Calculated properties

Task: estimate the DFT (PBEsol) result for a (110)-oriented MoC surface in F4̄3m (thickness t = 14.8 Å).
Answer: E_surf 2.03 J m-2